DFT results

Within r2SCAN meta-GGA, Ru occupying Sc sites at the coincidence-lattice interface of Al3Sc(111) against Ti-terminated TiN(111) (site of lowest segregation energy, one solute atom per 0.87 nm², near-coincidence match of 1:4 surface cells, in-plane rotation 0°, misfit accommodated by straining TiN -3.4% and -3.4%) (remark: an idealized interface, with no sites tried inside the TiN) is found to have a shortest Ru-Al distance from the solute of 2.56 Å, a shortest Ru-Ti distance from the solute of 3.18 Å, a Bader charge of the Ru solute of -2.98 e, a Hirshfeld magnetic moment of the Ru solute of 0.00 μB and a Voronoi volume of the Ru solute of 15.8 Å³.
Within r2SCAN meta-GGA, an O atom (bonded to 1 In and 3 Zn; 2.30 Å from the defect) at interstitial H (charge -1; as H on metal; nearest metals In at 1.8 Å, Zn at 1.9 Å, Zn at 2.1 Å, In at 2.9 Å and In at 2.9 Å) in amorphous In-Zn oxide (In:Zn = 1:2) (remark: such values missed their lab check; a learned potential made the glass; usually not the lowest form at this charge) is found to have a quadrupole coupling C_Q of ¹⁷O of -2.97 MHz and a field-gradient asymmetry η of 0.73.
Within ωB97M-V//ωB97X-D3(BJ), the gas-phase protolysis MoO2I2 + H2O2 → MoO2(OOH)I + HI (remark: this method missed its lab check on activation energies) is found to have an activation enthalpy at 298 K (from separated reactants, singlet path) of 41.1 kJ/mol.
Within r2SCAN on HSE06 geometries, the (Al(Sn) + Al(Sn)) complex in rutile SnO2 (P4_2/mnm) (charge 0, spin 1, about C1 symmetry, nucleus: Al with 6 O at 1.87 to 2.17 Å, part of the defect, 2.17 Å from the atom with the most spin) is found to have a quadrupole coupling eQVzz/h of ²⁷Al of -3.46 MHz and a net spin on the atom (in its Voronoi cell) of -0.008 electrons.